Calculated properties

thermal ALD of Ni on Ni(111) from Ni(CH2CHCH2)2, then NH3, then H2, doses: 10 Pa for 2 s then 100 Pa for 10 s then 100 Pa for 10 s, with 5 s purges / a mean-field microkinetic model on rev-vdW-DF2 (worse than guessing on published processes) (remark: this model missed its lab check; the model has no sink for the precursor's carbon, so any that stays limits growth; by-products leave only because the model's crowding weakens their binding; self-limited growth) / net Ni loading per cycle at T = 200 °C 1.9 atoms/nm²
monoclinic HfO2(010) between Mo(110) electrodes with 5.6 more O per nm², Hf atom (bonded to 6 O at 2.02 to 2.21 Å and 1 H at 2.15 Å; bonded to the added H; 3.2 Å into the monoclinic HfO2(010) from the electrode's outer plane) at H on O's site (1.8 Å into the monoclinic HfO2(010) from the electrode's outer plane) in a stack / r2SCAN ΔSCF (remark: atoms' shifts narrowly missed their lab check; one small model of the interface; a final state screened by an electron from the metal, up to 1 eV under the poorly screened one; the shift's zero is unsure by a few tenths of an eV; the frozen core made Hf's shifts 21% too large in test molecules) / Hf 4f binding energy minus its mean over atoms 3 to 5.5 Å from the metal in monoclinic HfO2(010) without the defect -0.35 eV